Calculated properties

## Mg5Y3 (space group I4/mmm)
DFT (PBEsol) results
lowest optical phonon at the zone centre (negative if imaginary): 96.19 cm⁻¹
resistivity from phonons at 300 K (in the basal plane): 55.79 μΩ cm
resistivity from phonons at 300 K (along c): 43.08 μΩ cm
electron-phonon coupling constant λ: 0.326
electrons' mean free path at 300 K: 4.450 nm

## Sr₂Ga₂Si₂PN₅ (space group P1), same cell size and shape as Sr₂Al₂Si₂PN₅
r2SCAN meta-GGA results
lowest optical phonon at the zone centre (negative if imaginary): 101.0 cm⁻¹
mean electronic relative permittivity: 5.685
long-wavelength refractive index (mean over directions): 2.384

## Sc₂O₂Se (space group P3̄m1)
DFT (PBEsol) results
lowest optical phonon at the zone centre (negative if imaginary): 150.0 cm⁻¹
mean electronic relative permittivity: 7.353
long-wavelength refractive index (mean over directions): 2.712

## NbCoRuSi2 (space group I-4m2)
DFT (PBEsol) results
lowest optical phonon at the zone centre (negative if imaginary): 104.0 cm⁻¹

## Y₂LuCrO (space group P4/mmm), 15 GPa
r2SCAN meta-GGA results
lowest optical phonon at the zone centre (negative if imaginary): 106.5 cm⁻¹

## BAl₃P₂Sb₂ (space group Cm)
r2SCAN meta-GGA results
lowest optical phonon at the zone centre (negative if imaginary): 52.09 cm⁻¹

## Ta3Mn3Ir3Al2Tl (space group Imm2), -2.25% biaxial strain in the (001) plane, other dimensions held
DFT (PBEsol) results
lowest optical phonon at the zone centre (negative if imaginary): 95.07 cm⁻¹

## Ag₅In (space group P4/mmm)
HSE06 hybrid DFT results
lowest optical phonon at the zone centre (negative if imaginary): 61.53 cm⁻¹

## TaGa (space group Cmcm)
r2SCAN meta-GGA results
lowest optical phonon at the zone centre (negative if imaginary): 79.61 cm⁻¹

## Ga2Al2N3As (space group P3m1)
DFT (PBEsol) results
lowest optical phonon at the zone centre (negative if imaginary): 46.94 cm⁻¹

## Al3InS6 (space group Cm), +3% biaxial strain in the (001) plane
r²SCAN+D4 results
lowest optical phonon at the zone centre (negative if imaginary): 62.72 cm⁻¹
mean electronic relative permittivity: 4.029
long-wavelength refractive index (mean over directions): 2.007

## Cr₃B₄ (space group Immm)
HSE06 hybrid DFT results
lowest optical phonon at the zone centre (negative if imaginary): 182.1 cm⁻¹

## Na₂MoBr₆ (space group R3̄), uniaxial strain ε = -1.5% along [112̄0]
rVV10 results
lowest optical phonon at the zone centre (negative if imaginary): 31.44 cm⁻¹

## NiSn (space group P6₃/mmc), uniaxial strain ε = +1.5% along [0001]
HSE06 hybrid DFT results
lowest optical phonon at the zone centre (negative if imaginary): 134.3 cm⁻¹

## In₂Te (space group Cmcm)
r2SCAN meta-GGA results
lowest optical phonon at the zone centre (negative if imaginary): 23.90 cm⁻¹

## TaPd₂ (space group Immm), under biaxial strain of -2.25% in the (100) plane, other dimensions fixed
HSE06 hybrid DFT results
lowest optical phonon at the zone centre (negative if imaginary): 135.3 cm⁻¹